crystal & system & functional & remark & result \\
\hline
wet-etch reaction in which aqueous OH⁻ breaks the Si-Si bond of silicon modeled as a SiH(SiH$_3$)$_2$-SiH$_3$ cluster & 3 further explicit waters, etchant at 1 mol/L, associative path & PBE0-D3(BJ)/SMD//B3LYP-D4 & this method missed its lab check & ΔG(TS2, Si–Si cleavage) vs. separated reactants at 25 °C 61.0 kJ/mol \\
aqueous cleavage of the Si-O bond of Si(OH)3-OC(O)CH3 (a cluster model of deposited SiO2) by water (helped by H3PO4) & 3 further explicit waters, etchant at 1 mol/L, associative path & r2SCAN-D4/SMD//B3LYP-D4 & this method missed its lab check; in ωB97M-V/SMD it lies below a neighboring minimum, so is no barrier from that side & TS2 free energy referenced to the free reactants (H-transfer step, T = 25 °C) 19.4 kJ/mol \\
the aqueous cleavage of the Si-O bond of Si(CF3)(OH)2-OSiH3 (a cluster model of a low-k film or a silane's monolayer) by HF with H3O⁺ & 3 further explicit waters, etchant at 1 mol/L, its parts already together, associative path & PBE0-D3(BJ)/SMD//B3LYP-D4 & this method missed its lab check; in ωB97M-V/SMD it lies below a neighboring minimum, so is no barrier from that side & TS2 free energy referenced to the free reactants (H-transfer step, T = 25 °C) 27.8 kJ/mol \\
aqueous Ge-Si scission with OH⁻ as the etching species (GeH(SiH$_3$)F-SiH$_3$ cluster for SiGe) & 3 further explicit waters, etchant at 1 mol/L, associative path & PBE0-D3(BJ)/SMD//B3LYP-D4 & this method missed its lab check & Gibbs free energy of TS2 (Ge–Si bond cleavage) relative to the separated reactants at 25 °C 102.2 kJ/mol; free energy of intermediate 2, with the bond cleaved and a new group on the centre, relative to the isolated reactants at 25 °C 81.3 kJ/mol; ΔG(separated reactants → H-transfer TS3) at 25 °C 83.1 kJ/mol \\
Si-N cleavage reaction in silicon nitride wet etching by aqueous OH⁻ (model cluster Si(OH)$_3$-NHSiF$_3$) & 3 further explicit waters, etchant at 1 mol/L, associative path & r2SCAN-D4/SMD//B3LYP-D4 & this method missed its lab check; no saddle was found, so a constrained structure stands in for it & Gibbs free energy of TS2 (Si–N bond cleavage) relative to the separated reactants at 25 °C 34.7 kJ/mol \\
aqueous cleavage of the Si-O bond of Si(OH)2F-OH by HF2⁻ with NH4⁺ & 3 further explicit waters, etchant at 1 mol/L, its parts already together, associative path & r2SCAN-D4/SMD//B3LYP-D4 & this method missed its lab check; in ωB97M-V/SMD it lies below a neighboring minimum, so is no barrier from that side & TS2 free energy referenced to the free reactants (H-transfer step, T = 25 °C) 2.5 kJ/mol \\
aqueous cleavage of the Ti-N bond of Ti(NH2)3-NHTi(NH2)3 (a cluster model of a nitrogen-rich nitride of Ti) by HO2⁻ (keeping its O-O bond) & 3 further explicit waters, etchant at 1 mol/L, a path on which the metal first binds the new group & LC-ωPBE-D3(BJ)/SMD//B3LYP-D4 & this method missed its lab check; in ωB97M-V/SMD it lies below a neighboring minimum, so is no barrier from that side; includes the metal's uptake of water; the metal may hold too few waters; forms with a further bridge, which can be much lower, were left out & TS2 free energy referenced to the free reactants (H-transfer step, T = 25 °C) -332.0 kJ/mol \\
aqueous cleavage of the Si-O bond of Si(C(CH3)3)(OH)2-OSiH3 (a cluster model of a low-k film or a silane's monolayer) by water (helped by H3PO4) & 3 further explicit waters, etchant at 1 mol/L, associative path & ωB97M-V/SMD//B3LYP-D4 & this method missed its lab check; in ωB97M-V/SMD it lies below a neighboring minimum, so is no barrier from that side; a structure keeps a stray imaginary mode & Gibbs free energy of TS2 (Si–O bond cleavage with H transfer) relative to the separated reactants at 25 °C 108.5 kJ/mol \\
aqueous cleavage of the Si-Si bond of Si(OH)2-Si on an edge of a ten-atom cage cut from silicon and capped with H, as on a (100) face (a cluster model of silicon) by acid hydrolysis with H3O⁺ & 3 further explicit waters, etchant at 1 mol/L, direct path with no adduct & ωB97M-V/SMD//B3LYP-D4 & this method missed its lab check; in ωB97M-V/SMD it lies below a neighboring minimum, so is no barrier from that side; probably too high, as the hydronium must stay beside the bond & free energy of the second transition state (2 hydrogen transfers) with respect to the isolated reactants at 25 °C 110.9 kJ/mol \\
neutral Si–N bond hydrolysis in SiF$_3$–NHCH$_3$ (SiCN cluster model) in water & 3 further explicit waters, in pure water, associative path & ωB97M-V/SMD//B3LYP-D4 & this method missed its lab check; a structure keeps a stray imaginary mode & TS2 free energy referenced to the free reactants (H-transfer step, T = 25 °C) 18.5 kJ/mol \\
aqueous-phase Si–N bond scission by H$_3$PO$_4$ + H$_3$O⁺ in the SiCN model cluster Si(CH$_3$)(OH)$_2$-NHSiH$_3$ & 3 further explicit waters, etchant at 1 mol/L, its parts already together, associative path & ωB97M-V/SMD//B3LYP-D4 & this method missed its lab check; in ωB97M-V/SMD it lies below a neighboring minimum, so is no barrier from that side & Gibbs free energy of TS2 (Si–N bond cleavage) relative to the separated reactants at 25 °C 11.7 kJ/mol \\
the aqueous cleavage of the Zn-O bond of Zn(OH)(H2O)2-OZn(OH)(H2O)2 (a cluster model of an oxide of In, Ga, Zn or Sn, such as IGZO or ITO) by HCl & 3 further explicit waters, etchant at 1 mol/L, its parts already together, a path on which the metal first binds the new group & r2SCAN-D4/SMD//B3LYP-D4 & this method missed its lab check; includes the metal's uptake of water; the metal may hold too few waters; forms with a further bridge, which can be much lower, were left out & Gibbs free energy of TS2 (Zn–O bond cleavage) relative to the separated reactants at 25 °C -50.5 kJ/mol \\
the aqueous oxidation of the Ge-Si bond of Ge(OH)F2-SiH3 (a cluster model of SiGe) by HO2⁻ & 3 further explicit waters, etchant at 1 mol/L, multistep oxidation & ωB97M-V/SMD//B3LYP-D4 & this method missed its lab check; no saddle was found, so a constrained structure stands in for it & Gibbs energy of the second transition state relative to the separated reactants (Si-O forms, Ge-Si breaks and Ge-O breaks, 25 °C) 7.2 kJ/mol \\
aqueous cleavage of the Si-O bond of Si((CH2)3NH2)(OH)2-OSiH3 (a cluster model of a low-k film or a silane's monolayer) by acid hydrolysis with H3O⁺ & 3 further explicit waters, etchant at 1 mol/L, associative path & ωB97M-V/C-PCM//B3LYP-D4 & this method missed its lab check; in ωB97M-V/SMD it lies below a neighboring minimum, so is no barrier from that side & TS2 free energy referenced to the free reactants (H-transfer step, T = 25 °C) 52.2 kJ/mol; G(TS3, Si-O breaking + H transfer) − G(separated reactants) at 25 °C 47.6 kJ/mol \\
aqueous reaction Si(OH)$_3$-CH$_3$ + H2O (Si–C cleavage, low-k organosilicate cluster model) & 6 further explicit waters, in pure water, dissociative path & ωB97M-V/C-PCM//B3LYP-D4 & this method missed its lab check; no saddle was found, so a constrained structure stands in for it & relative free energy of TS2 at 25 °C (Si-O bond formation, separated reactants taken as zero) 130.4 kJ/mol \\
the aqueous cleavage of the Zr-O bond of Zr(OH)2F-OZr(OH)3 (a cluster model of ZrO2) by HF2⁻ & 3 further explicit waters, etchant at 1 mol/L, a path on which the metal first binds the new group & ωB97M-V/C-PCM//B3LYP-D4 & this method missed its lab check; includes the metal's uptake of water; the metal may hold too few waters; forms with a further bridge, which can be much lower, were left out & relative free energy of TS2 at 25 °C (Zr-F bond formation, separated reactants taken as zero) -153.7 kJ/mol \\